According to DFT (r2SCAN), an O atom (bonded to 2 In and 1 Ga; 3.86 Å from the defect) at interstitial H (charge +1; as a hydroxyl; nearest metals Ga at 2.3 Å, Zn at 2.5 Å, In at 2.7 Å, Ga at 2.7 Å and Zn at 2.8 Å) in amorphous In-Ga-Zn-O (In:Ga:Zn = 2:1:1) (remark: such values missed their lab check; a learned potential made the glass) has a ¹⁷O NMR quadrupolar coupling parameter C_Q of 6.33 MHz and an EFG tensor asymmetry of 0.48. According to DFT (r2SCAN), an O atom (bonded to 1 In, 1 Ga and 2 Zn; 2.41 Å from the defect) at interstitial H (charge -1; as H on metal; nearest metals Ga at 1.7 Å, In at 1.9 Å, Zn at 2.2 Å, Ga at 3.0 Å and In at 3.4 Å) in amorphous In-Ga-Zn oxide (In:Ga:Zn = 3:1:2) (remark: such values missed their lab check; a learned potential made the glass; the structure isn't a minimum in HSE06; usually not the lowest form at this charge; the sign means little, as η is near 1) has a ¹⁷O NMR quadrupolar coupling parameter C_Q of -2.29 MHz and an EFG tensor asymmetry of 0.97. According to HSE06 on r2SCAN geometries, an O atom (bonded to 1 In and 2 Ga; 3.40 Å from the defect) at an O vacancy holding two H (charge +2; as one H on metal and a hydroxyl; the missing O was bonded to 1 In and 3 Zn; nearest metals Zn at 2.0 Å, Zn at 2.0 Å, In at 2.1 Å, Zn at 2.4 Å and Zn at 3.6 Å) in amorphous In-Ga-Zn-O (In:Ga:Zn = 1:1:2) (remark: such values missed their lab check; a learned potential made the glass) has a ¹⁷O NMR quadrupolar coupling parameter C_Q of 4.18 MHz. According to HSE06 on r2SCAN geometries, an O atom (bonded to 2 In and 1 Ga at 1.82 to 2.18 Å) in low-density a-InGaZnO4 (ρ = 4.75 g/cm³) (defect-free, quenched sample 7) (remark: such values missed their lab check; a learned potential made the glass) has a ¹⁷O NMR quadrupolar coupling parameter C_Q of 4.64 MHz. At the HSE06 on r2SCAN geometries level, an O atom (bonded to 1 In and 2 Ga; 2.12 Å from the defect) at an O vacancy (charge +2; the missing O was bonded to 1 In, 2 Ga and 1 Zn; nearest metals Ga at 1.9 Å, Ga at 2.2 Å, Zn at 2.3 Å, In at 2.7 Å and Ga at 3.0 Å) in amorphous In-Ga-Zn-O (In:Ga:Zn = 2:3:1) (remark: such values missed their lab check; a learned potential made the glass) shows a ¹⁷O NMR quadrupolar coupling parameter C_Q of 6.45 MHz. At the DFT (r2SCAN) level, an O atom (neighbours In at 2.10 Å (which has 5 O), In at 2.10 Å (5 O), In at 2.10 Å (5 O); 3.16 Å from the defect) at an O vacancy (charge +2; the missing O was bonded to 3 In; nearest metals In at 2.1 Å, In at 2.1 Å, In at 2.3 Å, In at 3.5 Å and In at 3.6 Å) in a-In2O3 (remark: such values missed their lab check; a learned potential made the glass; includes a lasting rearrangement of the glass) shows a ¹⁷O NMR quadrupolar coupling parameter C_Q of 6.19 MHz and an EFG tensor asymmetry of 0.28. At the LAK on r2SCAN geometries level, an O atom (bonded to 3 In and 1 Ga; 3.88 Å from the defect) at an O vacancy (charge +2; the missing O was bonded to 3 In and 1 Ga; nearest metals Ga at 2.1 Å, In at 2.4 Å, In at 2.6 Å, Ga at 3.2 Å and In at 3.3 Å) in amorphous In-Ga oxide (In:Ga = 2:1) (remark: such values missed their lab check; a learned potential made the glass) shows a ¹⁷O NMR quadrupolar coupling parameter C_Q of -1.15 MHz. At the HSE06 on r2SCAN geometries level, an O atom (bonded to 3 Ga; 3.80 Å from the defect) at interstitial H (charge +1; as a hydroxyl; nearest metals Ga at 2.3 Å, Ga at 2.4 Å, Ga at 2.5 Å, Ga at 2.8 Å and Ga at 3.4 Å) in amorphous InGaO_x (In/Ga = 1/5) (remark: such values missed their lab check; a learned potential made the glass; includes a lasting rearrangement of the glass) shows a ¹⁷O NMR quadrupolar coupling parameter C_Q of 4.80 MHz. According to HSE06 on r2SCAN geometries, an O atom (bonded to 3 In; 1.69 Å from the defect) at interstitial H (charge +1; as a hydroxyl; nearest metals In at 2.6 Å, In at 2.6 Å, In at 2.8 Å, In at 2.9 Å and In at 3.1 Å) in amorphous In-Ga-Zn oxide (In:Ga:Zn = 3:1:1) (remark: such values missed their lab check; a learned potential made the glass) has a ¹⁷O NMR quadrupolar coupling parameter C_Q of 4.23 MHz. According to HSE06 on r2SCAN geometries, an O atom (bonded to 4 Zn; 3.57 Å from the defect) (the lower in coupling of 2 such) at an O vacancy holding one H (charge -1; as H on metal; the missing O was bonded to 4 Zn; nearest metals Zn at 1.4 Å, Zn at 1.6 Å, Zn at 1.8 Å, Zn at 2.2 Å and Zn at 3.6 Å) in amorphous GaZnO_x (Ga/Zn = 1/5) (remark: such values missed their lab check; a learned potential made the glass; metals trap two of the electrons, and in HSE06 such forms are almost never as stable as charge +1) has a ¹⁷O NMR quadrupolar coupling parameter C_Q of -3.06 MHz. At the LAK on r2SCAN geometries level, an O atom (bonded to 1 In and 3 Zn; 2.46 Å from the defect) at an O vacancy holding two H (charge +2; as one H on metal and a hydroxyl; the missing O was bonded to 3 In and 1 Zn; nearest metals Zn at 2.1 Å, In at 2.1 Å, In at 2.2 Å, In at 2.7 Å and Zn at 2.8 Å) in amorphous InZnO_x (In/Zn = 1/3) (remark: such values missed their lab check; a learned potential made the glass) shows a ¹⁷O NMR quadrupolar coupling parameter C_Q of 1.38 MHz. According to DFT (r2SCAN), an O atom (bonded to 2 In and 1 Ga; 2.29 Å from the defect) at interstitial H (charge +1; as a hydroxyl; nearest metals In at 2.7 Å, In at 2.8 Å, In at 2.8 Å, Ga at 3.0 Å and In at 3.2 Å) in amorphous In-Ga oxide (In:Ga = 3:1) (remark: such values missed their lab check; a learned potential made the glass; includes a lasting rearrangement of the glass; the sign means little, as η is near 1) has a ¹⁷O NMR quadrupolar coupling parameter C_Q of 4.16 MHz and an EFG tensor asymmetry of 0.90.